First-principles data

corundum (Al2O3), substitutional Sb on the Al site, neutral by r2SCAN → distance from Sb to O (the 3 nearest O) 2.11 Å, stretching force constant between Sb and O (the 3 nearest O) 7.3 eV/Å², distance from Sb to O (the 4th to 6th nearest O) 2.24 Å, stretching force constant between Sb and O (the 4th to 6th nearest O) 2.5 eV/Å²
monoclinic Ga2O3, substitutional Sb on the Ga site, octahedral Ga site, neutral by PBEsol → distance from Sb to O (the 2 nearest O) 2.16 Å, stretching force constant between Sb and O (the 2 nearest O) 5.1 eV/Å², distance from Sb to O (the 3rd nearest O) 2.17 Å, stretching force constant between Sb and O (the 3rd nearest O) 4.2 eV/Å², distance from Sb to O (the 4th nearest O) 2.23 Å, stretching force constant between Sb and O (the 4th nearest O) 2.7 eV/Å²
wurtzite ZnO in P63mc, substitutional Sb on the Zn site, charge +1 by r2SCAN → distance from Sb to O (the nearest O) 2.04 Å, stretching force constant between Sb and O (the nearest O) 11.2 eV/Å², distance from Sb to O (the 2nd to 3rd nearest O) 2.12 Å, stretching force constant between Sb and O (the 2nd to 3rd nearest O) 7.1 eV/Å², distance from Sb to O (the 4th nearest O) 2.14 Å, stretching force constant between Sb and O (the 4th nearest O) 6.2 eV/Å²
ZnInGaO4 in R3m, Sb on Ga's site, ordered model, neutral by PBEsol (remark: its small supercell probably lowers the symmetry) → distance from Sb to O (the 2 nearest O) 2.07 Å, stretching force constant between Sb and O (the 2 nearest O) 9.1 eV/Å², distance from Sb to O (the 3rd nearest O) 2.09 Å, stretching force constant between Sb and O (the 3rd nearest O) 8.4 eV/Å², distance from Sb to O (the 4th nearest O) 2.11 Å, stretching force constant between Sb and O (the 4th nearest O) 4.9 eV/Å²